Computed values

Ir3Se2Br5 [P-1, triclinic]
functional: r²SCAN+D4
atomic volume: 24.6 Å³ per atom